Ni5Al3 [Cmmm, #65], V_NiV_Al, a < b setting by PBEsol + transition-state theory with r2SCAN vibrations (remark: the same calculation in r2SCAN missed its lab check on diffusion in compounds; a lower path may exist) → lg D of the migrating defect in the [010] direction (b axis), D in cm² s⁻¹, 300 °C -14.9
rutile MgF2 [P42/mnm], interstitial Zn by DD-RSH-CAM (remark: a lower state may be missing; the guest may have taken a host atom's site; the host's gap may be too wide; this method missed its lab check) → (2+/+) defect level above the top of the valence band 10.30 eV, (2+/+) defect level below the bottom of the conduction band 3.90 eV
amorphous SiO2 with 4.1 OH per nm², Si atom (in ClHSi; bonded to H and Cl, and to 2 O of the surface) of the adsorbed product of the step O-H* + O-SiHCl2* → (O)2SiHCl* + HCl (earlier: SiHCl3 binds at O-H and loses Cl as HCl), coverage 0.69 per nm² by HSE06 ΔSCF on r2SCAN+rVV10 geometries (remark: not checked against measurements; one small patch, and a learned potential made the glass; the surface is metastable, as it has a lower form; the product may have lower forms) → Si 2p3/2 CLS (ref. Si bonded to H and 3 Cl in SiHCl3 gas) -0.82 eV
ZB InP, selenium incorporated on the phosphorus sublattice (Se_P), 1×10²⁰ cm⁻³ of defects in the +1 charge state, neglecting phonon-carrier scattering by HSE06 (partly with r2SCAN force constants) + T-matrix and Boltzmann transport (remark: the same calculation in r2SCAN missed its lab check on dopants that give free carriers; the defect's scattering is probably a little low) → lattice thermal conductivity (T = 300 K, boundary mean free path Λ_b = 20 nm) 4.44 W/(m·K), lattice thermal conductivity (T = 300 K, boundary mean free path Λ_b = 100 nm) 10.9 W/(m·K), lattice thermal conductivity (T = 300 K, boundary mean free path Λ_b = 1000 nm) 23.3 W/(m·K)
BaGe3 [P6_3/mmc, #194], r2SCAN-relaxed structure by PBEsol + Boltzmann transport with a constant mean free path (remark: the same calculation in r2SCAN missed its lab check; so anisotropic that a polycrystal's value can lie far from the mean) → ordinary R_H at 295 K (H ∥ a, low-field limit, negative if electron-like) -1.71 ×10⁻¹⁰ m³/C, low-field ordinary R_H (295 K, H ∥ c) -21.9 ×10⁻¹⁰ m³/C, direction-averaged ordinary low-field Hall coefficient R_H at 295 K (negative for electrons) -8.42 ×10⁻¹⁰ m³/C
ScRh3Si7 [R-3c, #167], r2SCAN-relaxed structure by HSE06 + Boltzmann transport with a constant mean free path (remark: the same calculation in r2SCAN missed its lab check; the mean Hall coefficient's sign depends on the scattering that is assumed; so anisotropic that a polycrystal's value can lie far from the mean) → ordinary R_H at 295 K (H ∥ a, low-field limit, negative if electron-like) -27.1 ×10⁻¹⁰ m³/C, low-field ordinary R_H (295 K, H ∥ c) -45.9 ×10⁻¹⁰ m³/C, direction-averaged ordinary low-field Hall coefficient R_H at 295 K (negative for electrons) -33.3 ×10⁻¹⁰ m³/C
RuCp2 adsorbed on fluorinated monoclinic ZrO2(-111), with 18.0 F per nm², coverage 0.75 per nm², intact by r2SCAN+rVV10 (remark: not checked against measurements; the surface is metastable, as it has a lower form; a bond of the surface opens) → adsorbate binding energy E_b (more negative = stronger binding) -0.70 eV
CaHfO3 with the perovskite structure, single-domain P21/m film, (001) orientation, biaxial strain of +2%, a ≤ b in pseudocubic notation, fixed cell at 0 K by r2SCAN+rVV10 with PBEsol's Born charges and ε∞ (remark: not checked against measurements) → average total (electronic + ionic) dielectric constant 36.5, out-of-plane static κ 21.8, static relative permittivity along the a axis 32.2, static permittivity ε_b 55.6, c-axis static κ 21.8
isolated system of one neutral fluorine atom and one neutral tin atom, Sn → F (at rest), vs. E_lab, classical scattering on the repulsive part of V(r), lowest state found by scalar-relativistic r2SCAN (remark: not checked against measurements) → nuclear contribution to the stopping cross section at 725 eV 557 eV Å², nuclear contribution to the stopping cross section at 2175 eV 992 eV Å², nuclear contribution to the stopping cross section at 7248 eV 1630 eV Å², nuclear contribution to the stopping cross section at 21745 eV 2270 eV Å²
ZnInGaO4 [R3m, #160], tantalum incorporated on the zinc sublattice (Ta_Zn), ordered approximant, net defect charge +3 e, 1×10²⁶ defects/m³, e-ph scattering omitted by HSE06 (partly with r2SCAN force constants) + T-matrix and Boltzmann transport (remark: the same calculation in r2SCAN missed its lab check on dopants that give free carriers; the defect's scattering is probably a little low; the real, disordered material conducts heat much less well) → κ_L (⊥ c, 300 K) 18.4 W/(m·K), c-axis lattice thermal conductivity κ_L at 300 K 13.3 W/(m·K)
SiBCN (amorphous, 8 at% H, model formula Si28B24N54C8H10), reaction B-N + H2 → B-H + H-N of one molecule with one B-N bond, at one representative 1.49 Å bond, attacked B coordinated to 2 N and 1 C, leaving N coordinated to 1 B and 2 Si at 104° and 129° to that bond by r2SCAN+rVV10 (remark: this method missed its lab check on reaction energies; the glass is a bond-switching model; this glass's gap and easiest reactions may be those of defects) → reaction free energy ΔG (T = 25 °C, p = 1 bar for each gas) 0.88 eV, reaction free energy ΔG (T = 400 °C, p = 1 bar for each gas) 1.37 eV, reaction free energy ΔG (T = 900 °C, p = 1 bar for each gas) 2.05 eV
gaseous WBr5, 10 Pa in 100 Pa N2 by unimolecular rate theory on PBE0-D3(BJ) (remark: the same calculation in ωB97M-V missed its lab check on main-group rates; spin-orbit coupling is treated only roughly) → log10 of the upper limit to the total single-step unimolecular decomposition rate in s⁻¹ at 100 °C -11.0, log10 of the upper limit to the total single-step unimolecular decomposition rate in s⁻¹ at 200 °C -5.3, log10 of the upper limit to the total single-step unimolecular decomposition rate in s⁻¹ at 300 °C -1.8, log10 of the upper limit to the total single-step unimolecular decomposition rate in s⁻¹ at 400 °C 0.4, temperature giving an upper bound of 0.01 s⁻¹ on the total first-order rate constant for one-step unimolecular decomposition 295 °C